| crystal | symmetry | system | functional | remark | result |
|---|---|---|---|---|---|
| Mn2Ga2Se5 | P-3m1 | - | r2SCAN+rVV10 | not the ground state | formation energy -0.79 eV per atom |
| NaCuC2 | P4/mmm | - | hybrid DFT (HSE06) | - | volume 17.7 Å³ per atom |
| Pb4S3Se | P-1 | As substituting for Se, 1 in 4 | DFT (LDA) | doubtful | net spin moment of the cell 0.000 μB; largest spin moment on one atom 0.000 μB |
| Au9Sn | C2/m | (100) surface, 9.3 Å film | DFT (PBEsol) | - | surface energy 1.13 J/m² |
| MgZn5SeTe5 | P1 | - | LAK | - | theoretical widest gap near the Fermi level 1.961 eV; theoretical gap between filled and empty levels 1.961 eV |
| Zr2FeSi2 | C2/m | neutral Fe-on-Si antisite (9-fold site), 30-atom cell | DFT (PBEsol) | - | density of states within about 0.4 eV of the Fermi level 0.735 states/eV per atom; spin polarisation near the Fermi level 0.78 %; net spin moment of the cell 1.507 μB; largest spin moment on one atom 1.217 μB |
| VMn2Co | Fm-3m | - | DFT (PBEsol) | doubtful | formation energy -0.09 eV per atom |
| CaRh6As4 | P-6m2 | substitutional germanium impurity at the arsenic site (GeAs) (9-fold site), 1 in 12 | MACE-MPA-0 (machine-learned potential) | - | substitution energy -0.32 eV |
| LaTi2Zn9 | C2/m | - | optPBE-vdW | - | density of states within about 0.4 eV of the Fermi level 0.583 states/eV per atom; spin polarisation near the Fermi level -11.93 %; largest spin moment on one atom 0.848 μB |
| Ti2SnN | - | thin (11-20)-oriented layer, about 8 Å thick (on the ordered crystal's own axes) | vdW-DF-cx | - | density of states within about 0.2 eV of the Fermi level 0.627 states/eV per atom |
| CeGaO3 | R-3c | - | DFT (PBEsol) | - | volume 11.5 Å³ per atom |
| WMo2S5Te | Cm | atomically thin sheet, 2 layers | DFT (PBEsol) | - | theoretical band gap 0.77 eV |
| Co5B2P | Fmmm | - | DFT (r2SCAN) | - | density of states within about 0.4 eV of the Fermi level 0.564 states/eV per atom; spin polarisation near the Fermi level -44.06 %; largest spin moment on one atom 1.306 μB |
| (001) YSeO3F surface | P2_1/c | 3.5 Å film | DFT (PBEsol) | - | surface energy 0.36 J/m² |
| MoCoGa | F-43m | (110) surface, 5.9 Å film | HISS | - | work function 4.19 eV |
| (100) BaCaZnBi2 surface | Cmc2_1 | 4.8 Å film | vdW-DF3-opt1 | - | electron affinity 2.67 eV |
| ScGeNbO6 | P4_2nm | substitutional iron impurity at the germanium site (FeGe), 12.5% Fe | hybrid DFT (HSE06) | - | lattice constant a 4.657 Å; lattice constant c 9.092 Å; mean distance from the doped site to its 6 nearest neighbours 1.925 Å; change in volume per atom 0.345 % |
| B2 ruthenium aluminide | - | substitutional rhenium impurity at the ruthenium site (ReRu), 1 in 16 | OFR2 | - | density of states within about 0.4 eV of the Fermi level 0.729 states/eV per atom |
| (11-20) Cd2ZnSe3 surface | P3m1 | 6.3 Å film | PBEsol+D3 | doubtful: it includes the strain energy of another functional's geometry | surface energy 0.52 J/m² |
| (100) LaCoGeN surface | P4/nmm | 3.8 Å film | PBEsol+DMFT | - | largest lasting moment of a d shell in the paramagnet 0.586 μB; largest instantaneous moment of a d shell 1.493 μB; mass enhancement of the quasiparticles 1.794 |
| ordered Ge3.5Si2.5C | R3m | neutral germanium vacancy defect (VGe) (site 7 of 7), 42-atom cell | DFT (r2SCAN) | - | largest shift of a host atom 0.530 Å |
| D019 Mg3Y | P6_3/mmc | substitutional aluminum impurity at the magnesium site (AlMg), 1 in 18 | PET-OMat-S (machine-learned potential) | - | substitution energy -0.47 eV |
| Ga2BAs2Sb | Imm2 | - | hybrid DFT (HSE06) | - | volume 21.1 Å³ per atom |
| (100) ThCuAsO surface | P4/nmm | 7.9 Å film | SG4 | - | surface energy 1.45 J/m² |
| calcium | - | thin (0001)-oriented layer, about 13 Å thick, with La for the outermost Ca | HISS+SOC | - | work function 2.95 eV |
| La2Rh3Ge | P6_3/mmc | substitutional aluminum impurity at the germanium site (AlGe), 1 in 6 | vdW-DF2 | doubtful: it includes the strain energy of another functional's geometry | substitution energy -0.84 eV |
| RbInBr2 | C2/c | - | DFT (PBEsol) | - | hole mass (harmonic mean over directions) 0.499 m_e; shear modulus (Hill average) 3.40 GPa; Young's modulus (Hill average) 9.28 GPa; highest zone-centre vibration of the computed cell 100.3 cm⁻¹; Poisson's ratio (Hill average) 0.367; longitudinal speed of sound in a polycrystal 2.002 km/s |
| CsO2Cl | Cmcm | (100) surface, 12.9 Å film | hybrid DFT (HSE06) | - | ionization potential 5.79 eV |
| Cs3HSe2O8 phase III | - | substitutional phosphorus impurity at the oxygen site (PO) (site 2 of 3), 12.5% P | hybrid DFT (HSE06) | - | lattice constant a 10.95 Å; lattice constant b 6.425 Å; lattice constant c 9.272 Å; mean distance from the doped site to its nearest neighbour 1.436 Å; change in volume per atom 4.286 % |
| (10-10) Sr6PtBi2 surface | P-62m | 7.6 Å film | hybrid DFT (HSE06) | - | theoretical band gap 0.00 eV |
| (010) PtNi5Al6 surface | Cmmm | 18.5 Å film | EAM (force field) | - | surface energy 1.14 J/m² |
| (11-20) LaSc2NO2 surface | P-3m1 | 9.7 Å film | MS0 | - | density of states within about 0.2 eV of the Fermi level 0.286 states/eV per atom |